First-principles data

| Compound | Space group | Functional | Energy of formation [eV per atom] |
|---|---|---|---|
| SbB2N3 | Fmm2 | rev-vdW-DF2 | -0.2 |